DFT results

| Compound | Symmetry | Case | Theory | Remark | Result |
|---|---|---|---|---|---|
| clean ruthenium (0001) surface | - | (2,4-dimethylpentadienyl)(ethylcyclopentadienyl)ruthenium adsorbed, slab cell with a surface area of 1.01 nm² | r2SCAN+rVV10 | crowded by its periodic images; the adsorbed molecule has a nearly broken bond | change in the cell's dipole moment on adsorption (positive if its positive end points outward) 0.94 e Å; change in work function on adsorption -1.72 eV; zero-point correction to the adsorption energy -0.26 eV; harmonic entropy of adsorption (250 °C, 1 bar) -221 J/(mol K) |
| KHgAs | P6$_{3}$/mmc, hexagonal | r2SCAN-optimized geometry | LAK + Boltzmann transport with a constant mean free path | not checked against measurements; without dispersion, so weakly bound layers or chains may lie too far apart; its Fermi surface is small, so slight doping could change this greatly; it has a gap, or nearly one, in some functional, so may be no metal | transverse orbital magnetoresistance Δρ/ρ (averaged over three axes, with field times mean free path at 100 T nm) 8.0 %; transverse orbital magnetoresistance Δρ/ρ (averaged over three axes, with field times mean free path at 1000 T nm) 320 %; longitudinal orbital magnetoresistance Δρ/ρ (averaged over three axes, with field times mean free path at 100 T nm) 1.3 %; longitudinal orbital magnetoresistance Δρ/ρ (averaged over three axes, with field times mean free path at 1000 T nm) 8.2 % |
| amorphous indium gallium zinc oxide with an atomic ratio of In:Ga:Zn = 3:2:1 | - | Zn atom (neighbours O at 1.94, 1.99, 2.03 and 2.03 Å; nearest metal Ga at 3.02 Å; 2.9 Å from the defect) at an O vacancy (charge +2; the missing O was bonded to 3 In and 1 Ga; nearest metals Ga at 2.1 Å, In at 2.3 Å, In at 2.4 Å, In at 2.8 Å and Zn at 2.9 Å) | HSE06 on r2SCAN geometries | such values missed their lab check; a learned potential made the glass; includes a lasting rearrangement of the glass | quadrupole coupling C_Q of ⁶⁷Zn 21.6 MHz; field-gradient asymmetry η 0.67 |
| thermal ALD of PtSi on Si-terminated PtSi(011) (axes b < a < c) from PtCl2(CO)2, then SiH2I2 | - | doses: 10 Pa for 2 s then 100 Pa for 10 s, with 5 s purges | a mean-field microkinetic model on RPBE//rev-vdW-DF2 (worse than guessing on published processes) | this model missed its lab check; growth from the precursor alone may be false; the model has no sink for the precursor's carbon, so any that stays limits growth; some by-products' volatility is assumed; saturation is unsure, as dense layers rebuild the surface; no growth of PtSi; that may be false, as this functional puts deposition too far uphill; not yet steady | net Pt growth per cycle (100 °C) 0.00 atoms/nm²; net Si growth per cycle (100 °C) -0.0085 atoms/nm²; net Pt growth per cycle (300 °C) 0.014 atoms/nm²; net Si growth per cycle (300 °C) 0.0070 atoms/nm² |
| gas-phase ion-pair dissociation e⁻ + GaO$_{2}$ → GaO⁺ + O⁻ + e⁻ | - | - | r2SCAN-D4//ωB97X-D3(BJ) | not checked against measurements | thermochemical threshold energy at 0 K 11.83 eV |
| P21/c HfO$_{2}$ co-doped with 3.12% Y and 3.12% Sc on the cation sublattice, charge-compensated by vacancies on 1.56% of O sites | - | no applied stress, one SQS realization with cell contents Hf$_{30}$YScO$_{63}$ | r2SCAN+rVV10 | not checked against measurements | Hill bulk modulus 189 GPa; Hill shear modulus 101 GPa |
| gaseous AlF2(NMe2) | - | - | RPBE//r2SCAN+rVV10 | only r2SCAN+rVV10 has a lab check's verdict | dimerisation energy (per dimer, negative if bound) -2.22 eV |
| H-covered AlN(0001) surface with (2×2) periodicity and N adatoms | - | reaction GaH(g) → GaH* (adsorption of a growth species), lateral cell area of 1.00 nm² | RPBE//r2SCAN+rVV10 | not checked against measurements; a bond of the slab itself opens | adsorption energy (negative if bound) -1.26 eV |
| cubic boron nitride | - | C interstitial | DFT-r2SCAN | - | Bader charge of the C atom (defect charge +2) 0.36 e; Bader charge of the C atom (defect charge +1) -0.17 e; Bader charge of the C atom (defect charge 0) -0.46 e; Bader charge of the C atom (defect charge -1) -0.93 e; Bader charge of the C atom (defect charge -2) -1.50 e |
| gas-phase reaction PbCl2 → PbCl + Cl | - | - | PBE0-D3(BJ) | spin-orbit coupling is treated only roughly | bond dissociation enthalpy at 298 K 327.4 kJ/mol; reaction entropy at 298 K and 1 bar 112 J/(mol K) |
| niobium monocarbide | Fm-3m, cubic | vacancy-mediated Cu diffusion, on the Nb sublattice, in a pair with one Nb vacancy | PBEsol on r2SCAN geometries | not checked against measurements; the ideal crystal is unstable in this method; activation energies built on it missed their lab check | migration barrier (in all three dimensions) 4.03 eV; top of the highest hop in which the guest moves (above the lowest guest-vacancy pair) 0.29 eV |
| Si(001)-(2×1):H | - | reaction SiHCl3(g) + H* → SiHCl2* + HCl(g) (exchange with a surface group; the two bonds swap partners) at a surface Si atom, lateral cell area of 2.36 nm² | ωB97M-V//r2SCAN+rVV10 with a CCSD(T) cluster correction | not checked against measurements | activation barrier (from the adsorbed state) 2.18 eV; transition-state energy (relative to the separated reactants) 1.80 eV; reverse barrier (from the adsorbed products) 1.46 eV; overall barrier (largest rise from any state to a later one, desorption included) 2.18 eV |
| a-Si$_{3}$N$_{4}$ slab terminated by NH$_{2}$ (4.3 nm⁻²) and NH (4.3 nm⁻²) | - | H2O adsorbed on a full inhibitor layer of trichloro(propyl)silane (bound by Si(nPr)Cl3 + H* → SiC3H7Cl2* + HCl; 2.6 per nm²), A = 1.16 nm², P = 10 Pa | transition-state theory on r2SCAN+rVV10 | this method missed its lab check on layers' densities and losses; one patch of a glass that a learned potential made; the slab has a lower form | log10 of the equilibrium fractional coverage by the intact molecule, ignoring reactions (250 °C) -7.7 |
| gas-phase ion-pair dissociation e⁻ + MoO$_{2}$Cl(NH$_{2}$) → MoO$_{2}$(NH$_{2}$)⁺ + Cl⁻ + e⁻ | - | - | CCSD(T)//ωB97X-D3(BJ) | not checked against measurements; some of this molecule's thresholds have a large triples correction | thermochemical threshold energy at 0 K 9.20 eV |
| trimolybdenum silicide | Pm-3n, cubic | Si vacancy | DFT-r2SCAN | this method missed its lab check on diffusion in compounds | effective formation energy (stoichiometric crystal at 300 °C) 3.02 eV |
| the reaction SiH3CH3* → CH3* + SiH3* on Si-terminated NiSi2(111) | - | - | harmonic transition-state theory on RPBE//rev-vdW-DF2 | - | log10 of the backward rate constant in s⁻¹ (300 °C, per site at unit coverages) -9.2; log10 of the reaction probability per collision from the gas (300 °C) -20.4 |
| MoO$_{2}$Br$_{2}$ + SiH$_{2}$ → MoO$_{2}$(SiH$_{2}$Br)Br (insertion, gas phase) | - | - | PW6B95-D3(BJ)//ωB97X-D3(BJ) | the same calculation in ωB97M-V missed its lab check on transition metals' reaction enthalpies; a species has a lower, rearranged form | reaction enthalpy at 298 K -202.5 kJ/mol |
| amorphous SiO$_{2}$ with 4.1 OH/nm² | - | MoF6 adsorbed on a full inhibitor layer of ethanol (bound by EtOH + OH* → C2H5O* + H2O; 3.4 per nm²), slab cell with a surface area of 1.45 nm² | r2SCAN+rVV10 | one patch of a glass that a learned potential made; the slab has a lower form | shortest distance from the molecule's F to the surface's Si 3.23 Å; height of the precursor's Mo above the undisturbed layer's top heavy atom 0.2 Å; net Bader charge of the adsorbed molecule -0.05 e |
| Co | P63/mmc | cleavage through a sheet of As on Co sites in the (0001) plane, 4.78 As per nm² or 1 per 4 primitive cells of the plane, neutral cell, cut between atomic planes 1.98 Å apart | r2SCAN on rescaled PBEsol geometries | the same calculation in PBEsol missed its lab check | change in the relaxed work of separation per As atom (its segregation energy from the crystal to the new surface, negative if it embrittles) -1.57 eV; relative change in the relaxed work of separation (from the pure crystal's) -27.1 % |
| the reaction cyclo[CH2CH2CH2CH2CH2CH2CH2CH2]* → cyclo[CH2CH2CH2CH2CH2CH2CH2CH]* + H* on Rh(111) | - | - | rev-vdW-DF2 | this method missed its lab check | activation barrier from the adsorbed reactant 0.69 eV; energy of the transition state relative to the gas-phase reactant -0.18 eV |
| (2×1) Ge(100) with one hydrogen atom chemisorbed on each atom of the surface dimers | - | etch step (*Ge)2(*GeH)GeH + HF(g) → (*Ge)2(*GeH)GeF + H2(g) (HF replacing H), 1.28 nm² slab model | transition-state theory on HSE06-D3(BJ)//r2SCAN+rVV10 with a ωB97M-V cluster correction | r2SCAN+rVV10 missed its lab check on barriers | log10 of the rate of crossing the barrier in s⁻¹ (from the gas at 1 Torr, per free site, 25 °C) -19.8; log10 of the rate of crossing the barrier in s⁻¹ (from the gas at 1 Torr, per free site, 250 °C) -9.7; log10 of the rate of crossing the barrier in s⁻¹ (from the gas at 1 Torr, per free site, 600 °C) -4.2; log10 of the rate constant of crossing the barrier in s⁻¹ (from the adsorbed state, 25 °C) -13.5; log10 of the rate constant of crossing the barrier in s⁻¹ (from the adsorbed state, 250 °C) -2.4 |
| Mg substituting for Al at the 180° domain wall on (21-30) in wurtzite AlN | - | IDB* with kinks 2.5 u.c. apart, migration step = shift of the existing kinks, q = -1, A$_{wall}$ = 123 Å² per defect | r2SCAN on r2SCAN+rVV10 geometries | not checked against measurements | barrier for the same area of wall without the defect 1.519 eV |
| BSG dielectric containing four boron atoms per 15 silicon atoms (represented by Si$_{30}$B$_{8}$O$_{72}$) | - | reaction Si-O + H2O → Si-OH + H-O of one molecule with one Si-O bond, transition state for attack on a representative 1.62 Å Si–O bond, attacked Si coordinated by 4 O, leaving O by 2 Si at 136° to that bond | r2SCAN+rVV10 | the glass is a bond-switching model; the highest of 2 saddles | distance from the attacked Si to the leaving O 2.25 Å; distance from the attacked Si to the molecule's O 1.69 Å; distance from the molecule's O to the transferred H 1.98 Å; distance from the leaving O to the transferred H 0.97 Å |
| magnesia | - | pair made of a H interstitial and B replacing Mg, C3v-symmetric defect, net charge 0 | HSE06 at r2SCAN's lattice | - | bond length B-H (at the defect) 1.141 Å |
| α-germanium monotelluride | - | Mg replacing Ge | DD-RSH-CAM | this method missed its lab check | only stable charge 0.00 e |
| antipolar orthorhombic (Pbca) HfO2 with Gd on 6.25% of the cation sites and Nb on 6.25% of the cation sites | - | stress-free, one quasi-random Hf28Gd2Nb2O64 cell | DFT-r2SCAN | not checked against measurements | energy relative to the polar Pca21 phase -13.9 meV per formula unit |
| gaseous HfCl2(NMe2)⁻ | - | singlet, anion of: dichloro(dimethylamido)hafnium | ωB97X-D3(BJ) | - | Hirshfeld charge on the Hf atom 0.04 e; Hirshfeld charge on each Cl atom -0.35 e; Hirshfeld charge on the dimethylamido ligand -0.33 e |
| oxygen vacancy in amorphous In–Ga–Zn–O (In:Ga:Zn = 4:2:3) | - | realization no. 2 of the 168-atom cell, electron chemical potential at the CBM, atomic reference ½O$_{2}$ | DFT-r2SCAN | a learned potential made the glass; not checked against measurements | lowest formation energy plus long-range migration barrier (charge +2) 2.86 eV |
| gas-phase reaction RuF2 → RuF + F | - | - | a collision-limit estimate on CCSD(T)//PBE0-D3(BJ) | not checked against measurements; spin-orbit coupling is treated only roughly | log10 of an upper bound on the high-pressure rate constant in s⁻¹ (200 °C) -41.5; log10 of an upper bound on the high-pressure rate constant in s⁻¹ (300 °C) -31.4; log10 of an upper bound on the high-pressure rate constant in s⁻¹ (400 °C) -24.2 |
| Sn(NMe2)4 adsorbed on fluorinated monoclinic ZrO2(-111), with 18.0 F per nm² | - | molecular adsorption, coverage 0.75 nm⁻² | r2SCAN+rVV10 | the surface is metastable, as it has a lower form; a bond of the surface opens | shortest bond from adsorbate N to surface Zr 2.33 Å; largest change in Sn-N bond length on adsorption 0.095 Å; largest change in C-N bond length on adsorption 0.036 Å; largest change in C-H bond length on adsorption -0.012 Å |
| reaction IrCp(CO)2* → IrCp(CO)* + CO* on Ir(211) | - | - | optB88-vdW//rev-vdW-DF2 | this method puts whole depositions too far uphill; a pose with a barely broken bond is lower | reaction energy (each species adsorbed separately) -0.70 eV |
| the aqueous reaction NH3 + Si(OH)2(SiH3)2 → Si(OH)2(NH2)(SiH3) + SiH4 | - | undissociated molecules at 1 mol/L in pure water, no explicit solvent | DLPNO-CCSD(T)/CBS//B3LYP-D4 plus ωB97M-V/SMD solvation | checked against only a few measurements | Gibbs energy of reaction at 25 °C -77.5 kJ/mol |